Computed values

r²SCAN ΔSCF on r²SCAN+rVV10 geometries run on bare monoclinic HfO2(001), O atom (bonded to Mo, and to Hf of the surface) of intact adsorbed MoO2Cl2, coverage 0.95 per nm² (remark: not checked against measurements; the surface is metastable, as it has a lower form; partly dissociated, with a bond stretched by over 18%; at best metastable, as a reacted form is lower; a bond of the surface opens) finished: core-level O 1s binding-energy shift (relative to O bonded to Mo in gaseous MoO2Cl2) = -2.01 eV, initial-state part of the O 1s shift (relative to O bonded to Mo in gaseous MoO2Cl2) = -0.64 eV, final-state (screening) part of the O 1s shift (relative to O bonded to Mo in gaseous MoO2Cl2) = -1.37 eV
HSE06 ΔSCF on r²SCAN+rVV10 geometries run on F/a-SiO2 at 4.1 F atoms nm⁻², O atom (in C4H12HfO4; bonded to C and Hf; one of 3 alike) of reacted Hf(OMe)4 (split into C3H9HfO3 (on O) and CH3O (on Si)), coverage 0.69 per nm² (remark: not checked against measurements; one small patch, and a learned potential made the glass; the surface is metastable, as it has a lower form; other products may be lower) finished: core-level O 1s binding-energy shift (relative to O bonded to C and Hf in gaseous Hf(OMe)4) = -0.02 eV
r²SCAN ΔSCF run on amorphous InGaZnO4 quenched at 3 K/ps, O atom (neighbours Ga at 1.81 Å (which has 4 O), Zn at 1.94 Å (5 O), Zn at 1.99 Å (3 O); 2.85 Å from the defect) at an O vacancy (charge 0; the missing O was bonded to 1 In, 1 Ga and 1 Zn; nearest metals In at 1.7 Å, Zn at 2.0 Å, Ga at 2.1 Å, Zn at 2.8 Å and Ga at 3.1 Å) (remark: not checked against measurements; a learned potential made the glass; it may ionize in a larger cell) finished: core-level O 1s binding-energy shift (relative to its element's mean in the defect-free film) = -0.54 eV
LAK ΔSCF on r²SCAN geometries run on amorphous In-Ga-Zn oxide (In:Ga:Zn = 3:1:1), O atom (of a hydroxyl; neighbours Ga at 1.94 Å (which has 4 O), Zn at 2.06 Å (4 O); H at 0.972 Å; 0.97 Å from the defect) at interstitial H (charge +1; as a hydroxyl; nearest metals Ga at 2.4 Å, Zn at 2.7 Å, Zn at 2.8 Å, Zn at 2.9 Å and Ga at 3.0 Å) (remark: a learned potential made the glass; without the cell's charged background, about 0.2 eV higher per unit of positive charge) finished: core-level O 1s binding-energy shift (relative to its element's mean in the defect-free film) = 2.03 eV
HSE06 ΔSCF run on structural model 2 of SiO2 on (001)-oriented Si, O atom (bonded to 2 Si at 1.61 to 1.72 Å with an angle of 146°; 3.3 Å from the defect's centre; 0.8 Å into the Si from the interface) at interstitial H (charge -1; 3.1 Å into the Si from the interface) in a stack (remark: atoms' shifts narrowly missed their lab check; one small model of the interface) finished: core-level O 1s binding-energy shift (relative to the same atom without the defect) = -1.14 eV
HSE06 ΔSCF on r²SCAN geometries run on ordered Hf0.5Zr0.5O2 (space group Pc), Zr vacancy (VZr), polar orthorhombic phase, Hf and Zr in alternate (001) planes, charge -2, atom: O with 1 O at 1.49 Å, 1 Zr at 2.13 Å and 2 Hf at 2.22 to 2.80 Å, 2.1 Å from the defect (remark: such values missed their lab check) finished: core-level O 1s binding-energy shift (relative to the same site in the perfect crystal) = 1.85 eV, core-level O 1s binding-energy shift (relative to the mean over O's sites in the perfect crystal) = 1.62 eV
r²SCAN ΔSCF on HSE06 geometries run on SiO2 on Si0.5Ge0.5(001) strained to Si, O atom (bonded to 2 Si at 1.60 Å with an angle of 164°; 5.5 Å from the defect's centre; 3.6 Å into the amorphous SiO2 from the interface) at interstitial H (charge +1; 4.8 Å into the amorphous SiO2 from the interface) in a stack (remark: atoms' shifts narrowly missed their lab check; one small model of the interface; the alloy is an ordered stand-in) finished: core-level O 1s binding-energy shift (relative to the mean line inside the amorphous SiO2 without the defect) = 0.52 eV
HSE06 ΔSCF on r²SCAN geometries run on amorphous indium gallium zinc oxide with an atomic ratio of In:Ga:Zn = 4:1:1, O atom (neighbours Ga at 1.90 Å (which has 5 O), In at 2.12 Å (5 O), In at 2.17 Å (5 O), In at 2.35 Å (5 O); 3.16 Å from the defect) at an O vacancy (charge +2; the missing O was bonded to 2 In and 2 Zn; nearest metals In at 2.0 Å, Zn at 2.4 Å, In at 2.7 Å, Zn at 2.8 Å and In at 3.4 Å) (remark: not checked against measurements; a learned potential made the glass; includes a lasting rearrangement of the glass; without the cell's charged background, about 0.2 eV higher per unit of positive charge) finished: core-level O 1s binding-energy shift (relative to its element's mean in the defect-free film) = 0.69 eV
PBEsol ΔSCF on HSE06 geometries run on HfO2/SiO2 on Si(001) (model 2), mean line of the regular O atoms inside the amorphous HfO2 in a stack (remark: one small model of the interface; includes this model's interface dipole) finished: core-level O 1s binding-energy shift (relative to the mean line inside the amorphous SiO2 on the channel's upper face) = -1.64 eV
PBEsol ΔSCF on HSE06 geometries run on Al2O3/Al0.25Ga0.75N(0001) interface, O atom (bonded to 3 Al at 1.78 to 2.00 Å; 6.4 Å from the defect's centre; 5.0 Å into the amorphous Al2O3 from the interface at the Ga face (0001) of Al0.25Ga0.75N) at an O vacancy (charge +1; spin moment 1 μB; 3.2 Å into the amorphous Al2O3 from the interface at the N face (000-1) of Al0.25Ga0.75N) in a stack (remark: atoms' shifts narrowly missed their lab check; one small model of the interface; the glass has partly ordered; the mean of any spin-split line) finished: core-level O 1s binding-energy shift (relative to the same atom without the defect) = 0.20 eV
HSE06 ΔSCF on r²SCAN geometries run on monoclinic ZrO2, Al-H pair (Al_Zr–H_i), charge 0, atom: O with 3 Zr at 2.06 to 2.13 Å, 2.9 Å from the defect (remark: such values missed their lab check) finished: core-level O 1s binding-energy shift (relative to the same site in the perfect crystal) = -0.62 eV, core-level O 1s binding-energy shift (relative to the mean over O's sites in the perfect crystal) = -0.37 eV
HSE06 ΔSCF on r²SCAN+rVV10 geometries run on NH2-terminated AlN(0001) with NH3 replacing NH2 on one in four of the top Al atoms, O atom (bonded to C and Al; accepting 2 H bonds from N) of intact adsorbed AlMe2(OiPr), coverage 1.00 per nm² (remark: not checked against measurements; the slab has an unscreened polarization field) finished: core-level O 1s binding-energy shift (relative to O bonded to C and Al in gaseous AlMe2(OiPr)) = -1.95 eV